Calculated properties

Ca-doped SrZrO3 perovskite (4 Ca replacing Sr per 8 f.u.), quasi-random site occupation (one cell), zero-stress geometry by DFT-PBEsol (remark: not checked against measurements; the perovskite cell's tilts and polarity may come from its cation order) => energy measured from the phase-separated perovskites 0.5 SrZrO3 + 0.5 CaZrO3 48.3 meV per formula unit